Computed values

A15 V3As (space group Pm-3n) by GGA-PBE → calculated energy gap 0.0 eV; vs experiment: band gap = 0 eV (A15, a metal, no gap)
ordered W0.5Mo0.5N (space group Pmm2), -1% axial strain in the [001] direction by GGA-PBE → mean atomic volume 10 A^3/atom
In2NAs (space group P-4m2) by PBE+D3(BJ) → lowest ω_opt(Γ) (< 0 if imaginary) 69.16 cm-1
VS2, freestanding sheet, at the lattice parameters of TaS2 by GGA-PBEsol → calculated energy gap 0.0 eV